Computed values

NaAuIn2 (Cmcm), r2SCAN structure, axes a < c < b / PBEsol + Boltzmann transport with a constant relaxation time (remark: the same calculation in r2SCAN missed its lab check on Hall coefficients for a constant mean free path; the mean Hall coefficient's sign depends on the scattering that is assumed) / normal Hall coefficient at 295 K (low field along a, negative for n-type conduction) -1.81 ×10⁻¹⁰ m³/C / ordinary low-field Hall coefficient RH for B ∥ b at 295 K (negative for electrons) 0.161 ×10⁻¹⁰ m³/C / ordinary Hall resistivity per unit field ρH/B at 295 K for weak B along c (negative for electron-like conduction) 2.51 ×10⁻¹⁰ m³/C / direction-averaged initial slope dρ_H/dB of the ordinary Hall resistivity at 295 K (negative if electron-like) 0.288 ×10⁻¹⁰ m³/C
RuB2 (No. 59), DFT-r2SCAN optimised structure, a0 < c0 < b0 / LAK + Boltzmann transport with a constant mean free path (remark: the same calculation in r2SCAN missed its lab check; a component's sign depends on the scattering that is assumed) / normal Hall coefficient at 295 K (low field along a, negative for n-type conduction) -2.60 ×10⁻¹⁰ m³/C / ordinary low-field Hall coefficient RH for B ∥ b at 295 K (negative for electrons) -0.145 ×10⁻¹⁰ m³/C / ordinary Hall resistivity per unit field ρH/B at 295 K for weak B along c (negative for electron-like conduction) 4.47 ×10⁻¹⁰ m³/C / direction-averaged initial slope dρ_H/dB of the ordinary Hall resistivity at 295 K (negative if electron-like) 0.575 ×10⁻¹⁰ m³/C
Ti2Cd (I4/mmm) / RPBE + Boltzmann transport with electron-phonon scattering (remark: the same calculation in r2SCAN missed its lab check on Hall coefficients for a constant mean free path) / normal Hall coefficient at 295 K (low field along a, negative for n-type conduction) 12.5 ×10⁻¹⁰ m³/C / ordinary Hall resistivity per unit field ρH/B at 295 K for weak B along c (negative for electron-like conduction) 4.14 ×10⁻¹⁰ m³/C / direction-averaged initial slope dρ_H/dB of the ordinary Hall resistivity at 295 K (negative if electron-like) 9.72 ×10⁻¹⁰ m³/C / phonon-limited Hall mobility at 295 K from direction-averaged transport coefficients 23 cm² V⁻¹ s⁻¹
LaRh3Si2 (No. 191), after r2SCAN structural relaxation / PBEsol + Boltzmann transport with a constant mean free path (remark: the same calculation in r2SCAN missed its lab check; so anisotropic that a polycrystal's value can lie far from the mean) / normal Hall coefficient at 295 K (low field along a, negative for n-type conduction) 4.16 ×10⁻¹⁰ m³/C / ordinary Hall resistivity per unit field ρH/B at 295 K for weak B along c (negative for electron-like conduction) -10.4 ×10⁻¹⁰ m³/C / direction-averaged initial slope dρ_H/dB of the ordinary Hall resistivity at 295 K (negative if electron-like) -0.692 ×10⁻¹⁰ m³/C
RhPb2 (No. 140), after r2SCAN structural relaxation / r²SCAN + Boltzmann transport with a constant mean free path (remark: this method missed its lab check; the mean Hall coefficient's sign depends on the scattering that is assumed; the bands' parts of the mean Hall coefficient nearly cancel, so unequal scattering could change even its sign) / normal Hall coefficient at 295 K (low field along a, negative for n-type conduction) 1.02 ×10⁻¹⁰ m³/C / ordinary Hall resistivity per unit field ρH/B at 295 K for weak B along c (negative for electron-like conduction) -2.62 ×10⁻¹⁰ m³/C / direction-averaged initial slope dρ_H/dB of the ordinary Hall resistivity at 295 K (negative if electron-like) -0.196 ×10⁻¹⁰ m³/C
LuNiAl (P-62m), r2SCAN structure / HSE06 + Boltzmann transport with a constant relaxation time (remark: the same calculation in r2SCAN missed its lab check on Hall coefficients for a constant mean free path; a component's sign depends on the scattering that is assumed; so anisotropic that a polycrystal's value can lie far from the mean) / normal Hall coefficient at 295 K (low field along a, negative for n-type conduction) 2.08 ×10⁻¹⁰ m³/C / ordinary Hall resistivity per unit field ρH/B at 295 K for weak B along c (negative for electron-like conduction) 1.09 ×10⁻¹⁰ m³/C / direction-averaged initial slope dρ_H/dB of the ordinary Hall resistivity at 295 K (negative if electron-like) 1.75 ×10⁻¹⁰ m³/C
Au2HfAl (No. 225), after r2SCAN structural relaxation / HSE06 + Boltzmann transport with a constant mean free path (remark: the same calculation in r2SCAN missed its lab check; the lattice has imaginary phonons at 295 K in one or more functionals) / ordinary RH (295 K, B → 0) -4.12 ×10⁻¹⁰ m³/C
ZrGe2 (No. 63), r2SCAN-optimized geometry with lattice parameters c < a < b / LAK + Boltzmann transport with a constant relaxation time (remark: the same calculation in r2SCAN missed its lab check on Hall coefficients for a constant mean free path; so anisotropic that a polycrystal's value can lie far from the mean) / normal Hall coefficient at 295 K (low field along a, negative for n-type conduction) -25.9 ×10⁻¹⁰ m³/C / ordinary low-field Hall coefficient RH for B ∥ b at 295 K (negative for electrons) -3.04 ×10⁻¹⁰ m³/C / ordinary Hall resistivity per unit field ρH/B at 295 K for weak B along c (negative for electron-like conduction) -30.6 ×10⁻¹⁰ m³/C / direction-averaged initial slope dρ_H/dB of the ordinary Hall resistivity at 295 K (negative if electron-like) -19.8 ×10⁻¹⁰ m³/C
LuRuGe (No. 62), r2SCAN-relaxed structure, b < a < c / LAK + Boltzmann transport with a constant mean free path (remark: the same calculation in r2SCAN missed its lab check; so anisotropic that a polycrystal's value can lie far from the mean) / normal Hall coefficient at 295 K (low field along a, negative for n-type conduction) 3.67 ×10⁻¹⁰ m³/C / ordinary low-field Hall coefficient RH for B ∥ b at 295 K (negative for electrons) 6.12 ×10⁻¹⁰ m³/C / ordinary Hall resistivity per unit field ρH/B at 295 K for weak B along c (negative for electron-like conduction) 4.91 ×10⁻¹⁰ m³/C / direction-averaged initial slope dρ_H/dB of the ordinary Hall resistivity at 295 K (negative if electron-like) 4.90 ×10⁻¹⁰ m³/C
HfNiGa (No. 189), after r2SCAN structural relaxation / LAK + Boltzmann transport with a constant mean free path (remark: the same calculation in r2SCAN missed its lab check; may not be converged; so anisotropic that a polycrystal's value can lie far from the mean; numerically unsure, as it hardly conducts in one direction) / normal Hall coefficient at 295 K (low field along a, negative for n-type conduction) 1.15 ×10⁻¹⁰ m³/C / ordinary Hall resistivity per unit field ρH/B at 295 K for weak B along c (negative for electron-like conduction) 92.1 ×10⁻¹⁰ m³/C / direction-averaged initial slope dρ_H/dB of the ordinary Hall resistivity at 295 K (negative if electron-like) 31.5 ×10⁻¹⁰ m³/C
ZrMoP (No. 189), after r2SCAN structural relaxation / LAK + Boltzmann transport with a constant relaxation time (remark: the same calculation in r2SCAN missed its lab check on Hall coefficients for a constant mean free path; the mean Hall coefficient's sign depends on the scattering that is assumed; so anisotropic that a polycrystal's value can lie far from the mean) / normal Hall coefficient at 295 K (low field along a, negative for n-type conduction) 0.583 ×10⁻¹⁰ m³/C / ordinary Hall resistivity per unit field ρH/B at 295 K for weak B along c (negative for electron-like conduction) -8.47 ×10⁻¹⁰ m³/C / direction-averaged initial slope dρ_H/dB of the ordinary Hall resistivity at 295 K (negative if electron-like) -2.44 ×10⁻¹⁰ m³/C
KAu3Sn3 (Pmmn), r2SCAN structure, axes a < b < c / LAK + Boltzmann transport with a constant relaxation time (remark: the same calculation in r2SCAN missed its lab check on Hall coefficients for a constant mean free path) / normal Hall coefficient at 295 K (low field along a, negative for n-type conduction) 3.18 ×10⁻¹⁰ m³/C / ordinary low-field Hall coefficient RH for B ∥ b at 295 K (negative for electrons) -1.36 ×10⁻¹⁰ m³/C / ordinary Hall resistivity per unit field ρH/B at 295 K for weak B along c (negative for electron-like conduction) -2.67 ×10⁻¹⁰ m³/C / direction-averaged initial slope dρ_H/dB of the ordinary Hall resistivity at 295 K (negative if electron-like) -0.282 ×10⁻¹⁰ m³/C
Au3Cd5 (No. 140), after r2SCAN structural relaxation / HSE06 + Boltzmann transport with a constant mean free path (remark: the same calculation in r2SCAN missed its lab check) / normal Hall coefficient at 295 K (low field along a, negative for n-type conduction) -2.85 ×10⁻¹⁰ m³/C / ordinary Hall resistivity per unit field ρH/B at 295 K for weak B along c (negative for electron-like conduction) -9.59 ×10⁻¹⁰ m³/C / direction-averaged initial slope dρ_H/dB of the ordinary Hall resistivity at 295 K (negative if electron-like) -5.10 ×10⁻¹⁰ m³/C
α-PdBi2 (C2/m), r2SCAN structure, axes b < c < a / r²SCAN+SOC + Boltzmann transport with a constant mean free path (remark: the same calculation in r2SCAN missed its lab check) / direction-averaged initial slope dρ_H/dB of the ordinary Hall resistivity at 295 K (negative if electron-like) -0.778 ×10⁻¹⁰ m³/C
ZrBeSi (P63/mmc), r2SCAN structure / LAK + Boltzmann transport with a constant mean free path (remark: the same calculation in r2SCAN missed its lab check) / normal Hall coefficient at 295 K (low field along a, negative for n-type conduction) -1.91 ×10⁻¹⁰ m³/C / ordinary Hall resistivity per unit field ρH/B at 295 K for weak B along c (negative for electron-like conduction) -22.7 ×10⁻¹⁰ m³/C / direction-averaged initial slope dρ_H/dB of the ordinary Hall resistivity at 295 K (negative if electron-like) -8.83 ×10⁻¹⁰ m³/C
La5RuPb3 (No. 193), after r2SCAN structural relaxation / HSE06 + Boltzmann transport with a constant relaxation time (remark: the same calculation in r2SCAN missed its lab check on Hall coefficients for a constant mean free path; the mean Hall coefficient's sign depends on the scattering that is assumed; so anisotropic that a polycrystal's value can lie far from the mean) / normal Hall coefficient at 295 K (low field along a, negative for n-type conduction) -4.07 ×10⁻¹⁰ m³/C / ordinary Hall resistivity per unit field ρH/B at 295 K for weak B along c (negative for electron-like conduction) 0.850 ×10⁻¹⁰ m³/C / direction-averaged initial slope dρ_H/dB of the ordinary Hall resistivity at 295 K (negative if electron-like) -2.43 ×10⁻¹⁰ m³/C
SrHg3 (No. 194), after r2SCAN structural relaxation / HSE06 + Boltzmann transport with a constant relaxation time (remark: the same calculation in r2SCAN missed its lab check on Hall coefficients for a constant mean free path; a component's sign depends on the scattering that is assumed) / normal Hall coefficient at 295 K (low field along a, negative for n-type conduction) -3.07 ×10⁻¹⁰ m³/C / ordinary Hall resistivity per unit field ρH/B at 295 K for weak B along c (negative for electron-like conduction) 0.029 ×10⁻¹⁰ m³/C / direction-averaged initial slope dρ_H/dB of the ordinary Hall resistivity at 295 K (negative if electron-like) -2.04 ×10⁻¹⁰ m³/C
KSn2 (No. 194), after r2SCAN structural relaxation / LAK + Boltzmann transport with a constant mean free path (remark: the same calculation in r2SCAN missed its lab check) / normal Hall coefficient at 295 K (low field along a, negative for n-type conduction) 0.101 ×10⁻¹⁰ m³/C / ordinary Hall resistivity per unit field ρH/B at 295 K for weak B along c (negative for electron-like conduction) -4.54 ×10⁻¹⁰ m³/C / direction-averaged initial slope dρ_H/dB of the ordinary Hall resistivity at 295 K (negative if electron-like) -1.45 ×10⁻¹⁰ m³/C
ZrPdSi (No. 62), r2SCAN-relaxed structure, b < a < c / HSE06 + Boltzmann transport with a constant relaxation time (remark: the same calculation in r2SCAN missed its lab check on Hall coefficients for a constant mean free path; its Fermi surface is small, so slight doping could change this greatly) / normal Hall coefficient at 295 K (low field along a, negative for n-type conduction) -160 ×10⁻¹⁰ m³/C / ordinary low-field Hall coefficient RH for B ∥ b at 295 K (negative for electrons) 74.7 ×10⁻¹⁰ m³/C / ordinary Hall resistivity per unit field ρH/B at 295 K for weak B along c (negative for electron-like conduction) 17.9 ×10⁻¹⁰ m³/C / direction-averaged initial slope dρ_H/dB of the ordinary Hall resistivity at 295 K (negative if electron-like) -22.6 ×10⁻¹⁰ m³/C
ZrGa (No. 141), after r2SCAN structural relaxation / LAK + Boltzmann transport with a constant mean free path (remark: the same calculation in r2SCAN missed its lab check; the mean Hall coefficient's sign depends on the scattering that is assumed; so anisotropic that a polycrystal's value can lie far from the mean) / normal Hall coefficient at 295 K (low field along a, negative for n-type conduction) -0.067 ×10⁻¹⁰ m³/C / ordinary Hall resistivity per unit field ρH/B at 295 K for weak B along c (negative for electron-like conduction) 0.098 ×10⁻¹⁰ m³/C / direction-averaged initial slope dρ_H/dB of the ordinary Hall resistivity at 295 K (negative if electron-like) -0.012 ×10⁻¹⁰ m³/C
PtSbS (No. 198), after r2SCAN structural relaxation / r²SCAN+SOC + Boltzmann transport with a constant relaxation time (remark: the same calculation in r2SCAN missed its lab check on Hall coefficients for a constant mean free path; the mean Hall coefficient's sign depends on the scattering that is assumed) / ordinary RH (295 K, B → 0) -9.22 ×10⁻¹⁰ m³/C
KAu4In6 (No. 187), after r2SCAN structural relaxation / LAK + Boltzmann transport with a constant relaxation time (remark: the same calculation in r2SCAN missed its lab check on Hall coefficients for a constant mean free path) / normal Hall coefficient at 295 K (low field along a, negative for n-type conduction) 2.79 ×10⁻¹⁰ m³/C / ordinary Hall resistivity per unit field ρH/B at 295 K for weak B along c (negative for electron-like conduction) 5.72 ×10⁻¹⁰ m³/C / direction-averaged initial slope dρ_H/dB of the ordinary Hall resistivity at 295 K (negative if electron-like) 3.77 ×10⁻¹⁰ m³/C
Hf2Co (No. 227), after r2SCAN structural relaxation / HSE06 + Boltzmann transport with a constant mean free path (remark: the same calculation in r2SCAN missed its lab check) / ordinary RH (295 K, B → 0) -1.36 ×10⁻¹⁰ m³/C
RbAgF3 (I4/mcm), r2SCAN structure / PBEsol + Boltzmann transport with a constant mean free path (remark: the same calculation in r2SCAN missed its lab check; the mean Hall coefficient's sign depends on the scattering that is assumed) / normal Hall coefficient at 295 K (low field along a, negative for n-type conduction) -5.92 ×10⁻¹⁰ m³/C / ordinary Hall resistivity per unit field ρH/B at 295 K for weak B along c (negative for electron-like conduction) 3.04 ×10⁻¹⁰ m³/C / direction-averaged initial slope dρ_H/dB of the ordinary Hall resistivity at 295 K (negative if electron-like) -2.93 ×10⁻¹⁰ m³/C
CsTe2O6 (No. 227), after r2SCAN structural relaxation / PBEsol + Boltzmann transport with a constant mean free path (remark: the same calculation in r2SCAN missed its lab check; the mean Hall coefficient's sign depends on the scattering that is assumed) / ordinary RH (295 K, B → 0) 42.7 ×10⁻¹⁰ m³/C
MgPd2 (No. 62), r2SCAN-relaxed structure, b < a < c / HSE06 + Boltzmann transport with a constant relaxation time (remark: the same calculation in r2SCAN missed its lab check on Hall coefficients for a constant mean free path; so anisotropic that a polycrystal's value can lie far from the mean) / normal Hall coefficient at 295 K (low field along a, negative for n-type conduction) -4.52 ×10⁻¹⁰ m³/C / ordinary low-field Hall coefficient RH for B ∥ b at 295 K (negative for electrons) -2.91 ×10⁻¹⁰ m³/C / ordinary Hall resistivity per unit field ρH/B at 295 K for weak B along c (negative for electron-like conduction) -1.85 ×10⁻¹⁰ m³/C / direction-averaged initial slope dρ_H/dB of the ordinary Hall resistivity at 295 K (negative if electron-like) -3.10 ×10⁻¹⁰ m³/C
filled skutterudite LaFe4P12, after r2SCAN structural relaxation / r²SCAN+SOC + Boltzmann transport with a constant relaxation time (remark: the same calculation in r2SCAN missed its lab check on Hall coefficients for a constant mean free path) / ordinary RH (295 K, B → 0) 11.0 ×10⁻¹⁰ m³/C
Sc2Rh5GaB2 (No. 127), after r2SCAN structural relaxation / LAK + Boltzmann transport with a constant mean free path (remark: the same calculation in r2SCAN missed its lab check; so anisotropic that a polycrystal's value can lie far from the mean) / normal Hall coefficient at 295 K (low field along a, negative for n-type conduction) 13.7 ×10⁻¹⁰ m³/C / ordinary Hall resistivity per unit field ρH/B at 295 K for weak B along c (negative for electron-like conduction) 11.2 ×10⁻¹⁰ m³/C / direction-averaged initial slope dρ_H/dB of the ordinary Hall resistivity at 295 K (negative if electron-like) 12.9 ×10⁻¹⁰ m³/C
LaCoSi3 (No. 107), after r2SCAN structural relaxation / HSE06 + Boltzmann transport with a constant relaxation time (remark: the same calculation in r2SCAN missed its lab check on Hall coefficients for a constant mean free path) / normal Hall coefficient at 295 K (low field along a, negative for n-type conduction) 0.248 ×10⁻¹⁰ m³/C / ordinary Hall resistivity per unit field ρH/B at 295 K for weak B along c (negative for electron-like conduction) -0.415 ×10⁻¹⁰ m³/C / direction-averaged initial slope dρ_H/dB of the ordinary Hall resistivity at 295 K (negative if electron-like) 0.027 ×10⁻¹⁰ m³/C
ThCr2Si2-type BaRu2As2, after r2SCAN structural relaxation / HSE06 + Boltzmann transport with a constant relaxation time (remark: the same calculation in r2SCAN missed its lab check on Hall coefficients for a constant mean free path) / normal Hall coefficient at 295 K (low field along a, negative for n-type conduction) 6.86 ×10⁻¹⁰ m³/C / ordinary Hall resistivity per unit field ρH/B at 295 K for weak B along c (negative for electron-like conduction) -14.2 ×10⁻¹⁰ m³/C / direction-averaged initial slope dρ_H/dB of the ordinary Hall resistivity at 295 K (negative if electron-like) -0.159 ×10⁻¹⁰ m³/C
BaPb (No. 63), with b the longest axis and c the shortest / PBEsol + Boltzmann transport with electron-phonon scattering (remark: the same calculation in r2SCAN missed its lab check on Hall coefficients for a constant mean free path; so anisotropic that a polycrystal's value can lie far from the mean) / normal Hall coefficient at 295 K (low field along a, negative for n-type conduction) -21.5 ×10⁻¹⁰ m³/C / ordinary low-field Hall coefficient RH for B ∥ b at 295 K (negative for electrons) -6.90 ×10⁻¹⁰ m³/C / ordinary Hall resistivity per unit field ρH/B at 295 K for weak B along c (negative for electron-like conduction) -28.7 ×10⁻¹⁰ m³/C / direction-averaged initial slope dρ_H/dB of the ordinary Hall resistivity at 295 K (negative if electron-like) -19.0 ×10⁻¹⁰ m³/C / phonon-limited Hall mobility at 295 K from direction-averaged transport coefficients 37 cm² V⁻¹ s⁻¹
RhIn3 (No. 136), after r2SCAN structural relaxation / r²SCAN + Boltzmann transport with a constant relaxation time (remark: this method missed its lab check on Hall coefficients for a constant mean free path; a component's sign depends on the scattering that is assumed) / normal Hall coefficient at 295 K (low field along a, negative for n-type conduction) -3.88 ×10⁻¹⁰ m³/C / ordinary Hall resistivity per unit field ρH/B at 295 K for weak B along c (negative for electron-like conduction) -20.0 ×10⁻¹⁰ m³/C / direction-averaged initial slope dρ_H/dB of the ordinary Hall resistivity at 295 K (negative if electron-like) -9.24 ×10⁻¹⁰ m³/C